Formula & Space group & Method & Remark & E_f [eV per atom] \\
\hline
CaBO3 & P1 & MACE-MPA-0 (machine-learned potential) & - & -2.57 \\
Ca2Fe3CoSi2P2 & C2 & DFT (PBEsol) & - & -0.79 \\
AlTaSi & P3_212, #153 & DFT-LDA & doubtful: it includes the strain energy of another functional's geometry & -0.37 \\
MgAgF4 & I4/mcm & r2SCAN+SOC & - & -2.43 \\
Ba3Se2Te & P-3m1, #164 & DFT-LDA & - & -1.99 \\
RhNbTa2 & P4/mmm, #123 & HSE06 hybrid DFT & - & -0.37 \\
MnCu2SiSe4 & I-42m, #121 & SCAN & doubtful: it includes the strain energy of another functional's geometry & -0.47 \\
Rh2MoW & P4/mmm, #123 & DFT-LDA & - & -0.20 \\
AlRh2Mg & P4/mmm, #123 & HSE06 hybrid DFT & doubtful: it includes the strain energy of another functional's geometry & -1.06 \\
Pt2MoSe4Te2 & P-3m1, #164 & HSE06 hybrid DFT & doubtful: it includes the strain energy of another functional's geometry & -0.44 \\
SnBi3 & R-3m & DFT (PBEsol) & - & 0.02 \\
Sn2NiAuPd & P3m1, #156 & BLYP & - & -0.15 \\